{"formula": "m-HfO₂ (1̄11) slab in vacuum (P21/c, 6 cation layers)", "case": "each face with 2 H₂O taken up, 2 Gd-for-Hf substitution plus 1 O vacancy per 44 Å² cell, subsurface dopants in the second cation layer", "xc": "r2SCAN+rVV10", "remark": "not checked against measurements; sensitive to the arrangement of H; the k-mesh can miss a band edge; 4f levels left out", "ionisation energy at the face closer to the dopants [eV]": 6.17, "IE (face away from the dopants) [eV]": 6.52, "EEA at the dopant-side face [eV]": 1.55, "electron affinity of the far surface [eV]": 1.90, "calculated band gap (counting any surface states) [eV]": 4.62}